Calculated properties

r2SCAN with spin-orbit coupling predicts that Ta4C3SCl (R3m) has a mean spin splitting at the Fermi level in r2SCAN of 100 meV.
r2SCAN with spin-orbit coupling predicts that Ba2PtIn2As3 (P-6m2) has a mean spin splitting at the Fermi level in r2SCAN of 130 meV.